First-principles data

1. Ti₃RuCN₃ in P4mm: r2SCAN meta-GGA ΔE_f -1.16 eV per atom
2. HfNb in P2₁/m: DFT (PBEsol) lowest zone-center optical phonon frequency (negative if imaginary) 68.87 1/cm
3. Sr₂CdO₃ in P3̄m1: PET-OMAD-S (machine-learned potential) bulk elastic modulus 108 GPa
4. MgSnTe₂ in P3m1: SCAN volume per atom 34.1 Å^3/atom
5. CN in Pnnm, +1% axial strain in the [010] direction: B3LYP lowest zone-center optical phonon frequency (negative if imaginary) 292.8 1/cm
6. MgZr in P3̄m1: DFT (PBEsol) phonon-limited basal-plane resistivity at 300 K 55.26 uOhm cm, phonon-limited resistivity along the c axis at 300 K 60.45 uOhm cm, EPC constant λ 0.870, electronic MFP λ_e (T = 300 K) 4.443 nm
7. Ti₂Cd in I4/mmm, lattice fixed to that of Ti₂Ir: BEEF-vdW density of electronic states g(E) within roughly 0.2 eV on either side of the Fermi level 0.977 states/eV per atom, average Fermi velocity 2.805 10⁵ m/s
8. KCuSe in P63/mmc: HSE06 hybrid DFT calculated band gap E_g 1.32 eV
9. RhSn₂ in Fm3̄m: r2SCAN meta-GGA lattice parameter a 6.346 Å, crystal density 8.844 g/cm3, mean NN distance 2.748 Å [experiment: RhSn2 (CoGe2 type): density 9.39 g/cm³ (low-temperature form)]
10. Ni2PtAg3Bi6 in R-3: r2SCAN meta-GGA density of electronic states g(E) within roughly 0.4 eV on either side of the Fermi level 0.373 states/eV per atom, highest phonon frequency at q = 0 for the cell used in the calculation 158.7 1/cm, formation energy referenced to the P3̄m1 phases of PtAgBi₂ and NiAgBi₂ 1.073 meV/atom
11. Pd₅CdSe in P4/mmm, lattice fixed to that of Pd₅InSe: DFT-LDA density of electronic states g(E) within roughly 0.2 eV on either side of the Fermi level 0.304 states/eV per atom
12. RhNiCu₂ in Pmm2: DFT (PBEsol) ΔE_f 0.07 eV per atom
13. LaPt₂Ge₂ in I4/mmm: DFT-LDA volume per atom 18.8 Å^3/atom
14. BaSrCaF6 in Imm2: DFT-LDA (remark: doubtful: it includes the strain energy of another functional's geometry) ΔE_f -4.12 eV per atom
15. Mg₂HgZnTeS₃ in Cm: r2SCAN meta-GGA m_h* (harmonic average over directions) 0.448 mₑ, highest phonon frequency at q = 0 for the cell used in the calculation 339.6 1/cm, formation energy referenced to the I4̄2m phases of Mg₂HgZnS₄ and Mg₂HgZnTe₄ 27.72 meV/atom
16. In₂BP₃ in I4̄m2, -0.5% biaxial strain parallel to (001): r2SCAN meta-GGA lattice parameter a 3.751 Å, unit-cell parameter c 17.29 Å, crystal density 4.550 g/cm3, mean NN distance 2.312 Å, smallest first-neighbour distance of boron 2.144 Å, first-shell B bond distance (max.) 2.144 Å